| crystal | symmetry | system | method | result |
|---|---|---|---|---|
| Li2RhBi | F-43m | wavelength: 633, thickness: 10 | DFT-PBEsol | a* (CIE 1976 L*a*b*) -10; b* component in CIE L*a*b* color space 35; chroma in the L*a*b* color space 37; solar absorptance of a flat surface 40 %; T_vis (daylight, 10 nm thick film) 49 %; width of the spectral range with hyperbolic behavior 0.00 eV |
| NaHg | Pmma | wavelength: 800, thickness: 10 | DFT-PBEsol | a* (CIE 1976 L*a*b*) 9; b* component in CIE L*a*b* color space -14; chroma in the L*a*b* color space 17; solar absorptance of a flat surface 29 %; T_vis (daylight, 10 nm thick film) 44 %; width of the spectral range with hyperbolic behavior 0.05 eV |
| Y3AsS2 | Immm | wavelength: 633, thickness: 200 | DFT-PBEsol | a* (CIE 1976 L*a*b*) 4; b* component in CIE L*a*b* color space -15; chroma in the L*a*b* color space 16; solar absorptance of a flat surface 44 %; T_vis (daylight, 200 nm thick film) 3 %; width of the spectral range with hyperbolic behavior 0.00 eV |
| Y3CuC4 | Immm | wavelength: 633, thickness: 10 | DFT-PBE | a* (CIE 1976 L*a*b*) 6; b* component in CIE L*a*b* color space 3; chroma in the L*a*b* color space 7; solar absorptance of a flat surface 54 %; T_vis (10 nm film) 46 %; width of the spectral range with hyperbolic behavior 0.00 eV |
| Na2AlO2 | R-3m | wavelength: 633, thickness: 10 | DFT-PBEsol | a* (CIE 1976 L*a*b*) -12; b* component in CIE L*a*b* color space 35; chroma in the L*a*b* color space 37; solar absorptance of a flat surface 41 %; T_vis (daylight, 10 nm thick film) 99 %; width of the spectral range with hyperbolic behavior 2.34 eV |